tetragonal HfZrCoSi$_{2}$ (I$\bar{4}$m2, tetragonal) by r2SCAN meta-GGA (remark: without LO-TO splitting) → highest optical phonon frequency at Γ 508 cm-1
Au2AlGaS4 (I222) by GW (G0W0 from HSE06) → computed minimum direct energy gap 2.130 eV
tetragonal Ni$_{5}$AuIn$_{2}$ (I4/mmm, tetragonal) by HISS (remark: doubtful) → incompressibility 111 GPa
monoclinic Ga$_{6}$SbN$_{2}$As$_{5}$ (Cm, monoclinic) by TPSS (remark: doubtful: it includes the strain energy of another functional's geometry) → E$_{f}$ -0.05 eV/atom
BaSrH2Br4 (P1), P1 order with 67% unlike pairs by r2SCAN meta-GGA → density 3.977 g cm⁻³, mean nearest-neighbor separation 2.463 angstrom, unit-cell parameter a 7.734 angstrom, cell length b 8.503 angstrom, cell length c 11.47 angstrom
orthorhombic Co$_{2}$AuAl$_{4}$ (Imm2, orthorhombic) by r2SCAN meta-GGA → density 7.415 g cm⁻³, mean nearest-neighbor separation 2.484 angstrom, unit-cell parameter a 2.858 angstrom, cell length b 3.432 angstrom, cell length c 19.31 angstrom, average nearest-neighbor distance at the 12-coordinate Au site 2.760 angstrom
orthorhombic Si$_{2}$CN$_{4}$ (Aea2, orthorhombic), (010)-plane biaxial strain: -4.5%, cell clamped out of plane by GLLB-SC → computed bandgap 7.13 eV
Ti2Co3Al (P4/mmm), -2.25% biaxial strain in the (001) plane, other dimensions held by DFT (PBEsol) → mean nearest-neighbor separation 2.472 angstrom, shortest Al–X distance (X in the first shell) 2.465 angstrom, d$_{max}$ from Al to its first coordination shell 2.465 angstrom
rhombohedral Cd$_{2}$AlBiO$_{6}$ (R3, rhombohedral) by DFT-LDA (remark: doubtful: it includes the strain energy of another functional's geometry) → E$_{f}$ -1.74 eV/atom
orthorhombic Co$_{3}$Ga (Immm, orthorhombic) by r2SCAN meta-GGA → net magnetic moment μ 1.28 μ_B/atom
tetragonal CH$_{4}$N$_{2}$Se (P4/nmm, tetragonal) by HSE06+D3 → V/N 12.2 Å³ per atom
orthorhombic ordered WSi$_{1.5}$Ge$_{0.5}$ (Amm2, orthorhombic), -2.4% [100] uniaxial strain by r2SCAN meta-GGA → DOS near E$_{F}$ (about ±0.2 eV) 0.087 states/eV per atom, strain energy per atom 12.18 meV/atom, uniaxial stress (tension positive) -11.77 GPa
tetragonal Cu$_{4}$Si (I4/m, tetragonal), +0.5% [110] uniaxial strain by HSE06 hybrid DFT → DOS near E$_{F}$ (about ±0.2 eV) 0.178 states/eV per atom
orthorhombic Ba$_{3}$SrNi$_{4}$O$_{8}$ (Imm2, orthorhombic), +0.5% [001] uniaxial strain by DFT (PBEsol) (remark: doubtful: the gap is so narrow that the bands may be inverted) → orientationally averaged effective hole mass (harmonic average) 1.127 m_e
KLiZn3O4 (Cm), +1.5% biaxial strain in the (001) plane by SG4 → computed bandgap 1.59 eV
CuNCO (P21/m), +1.5% biaxial strain in the (001) plane, other dimensions held by DFT-LDA → orientationally averaged effective hole mass (harmonic average) 1.835 m_e
trigonal Li$_{2}$Ta$_{2}$SeTe$_{3}$ (P3m1, trigonal) by WC → orientationally averaged effective hole mass (harmonic average) 0.809 m_e
tetragonal LaTa$_{2}$Fe$_{3}$ (P4/mmm, tetragonal), (110)-layered antiferromagnetic order by r2SCAN meta-GGA → DOS near E$_{F}$ (about ±0.4 eV) 0.640 states/eV per atom, largest local magnetic moment (spin contribution) 1.028 μ_B
monoclinic EuAuAg (C2/m, monoclinic) by SevenNet-l3i5 (machine-learned potential) → E$_{f}$ -0.55 eV/atom
β-RbCrCl$_{3}$ (C2/m, monoclinic) by MS-B86bl → largest local magnetic moment (spin contribution) 3.755 μ_B
CoCu3Pt4 (P4/mmm) by DFT (PBEsol) → V/N 13.2 Å³ per atom
tetragonal ordered Ti$_{0.75}$Zr$_{0.25}$O$_{2}$ (P$\bar{4}$2m, tetragonal) by DFT (PBEsol) → density 5.009 g cm⁻³, mean nearest-neighbor separation 1.906 angstrom, unit-cell parameter a 4.847 angstrom, cell length c 5.120 angstrom, average nearest-neighbor distance at the 4-coordinate Ti site 1.900 angstrom
tetragonal FePd$_{6}$Pt (P4/mmm, tetragonal) by DFT-LDA → net magnetic moment μ 0.59 μ_B/atom
BeAg2GeTe3S (P1, triclinic) by r2SCAN meta-GGA → computed minimum direct energy gap 0.899 eV